| Formula | Case | Functional | Remark | Core-level C 1s binding-energy shift (relative to C bonded to 2 H, N and C in gaseous Hf(NEt2)4, a mean over 8 such atoms) [eV] |
|---|---|---|---|---|
| (101) surface of α-cristobalite SiO2 with a single-silanol density of 4.9 nm⁻² | C atom (in C12H29HfN3; bonded to H, N and C) of the adsorbed product of the step O-Hf(NEt2)3* + H → O-Hf(NEt2)2(NEtCHMe)* + H2 (earlier: Hf(NEt2)4 binds at O-H and loses NEt2 as HNEt2), coverage 0.61 per nm² | PBEsol ΔSCF on r2SCAN+rVV10 geometries | not checked against measurements; the product may have lower forms; about the mean of a spin-split line | -0.72 |